Computed values

When tetragonal PtRuMn$_6$N$_2$ [P4/mmm] (+1.5% biaxial strain in (001), no Poisson relaxation) is calculated with PBE (remark: doubtful), the magnetic moment is 1.18 μB per atom.
We ran PBE on tetragonal Ru$_2$PbCaO$_6$ [I$\bar{4}$2m] (keeping the SrPbRu$_2$O$_6$ lattice) and found that its magnetic moment is 0.35 μB per atom.
We ran LDA on rhombohedral VAlO$_3$ [R3c] and found that its magnetic moment is 0.40 μB per atom.
When monoclinic V$_3$Li$_2$O$_4$F$_4$ [Pm] is calculated with r2SCAN, the magnetic moment is 0.39 μB per atom.